formula & space group & theory & result \\
\hline
TaNi₃Al₂ & P4/mmm & r2SCAN & states at Fermi level with spin-orbit coupling 0.65 per eV per atom; cohesive energy with spin-orbit coupling 5.24 eV/atom \\
LaCu₂Sb₂O₄Te₂ & I4/mmm & r2SCAN+rVV10 & states at Fermi level with spin-orbit coupling 0.18 per eV per atom \\